{"formula": "zircon (ZrSiO4)", "xc": "DFT-PBEsol", "remark": "doubtful", "CBM effective mass [m₀]": 7.58}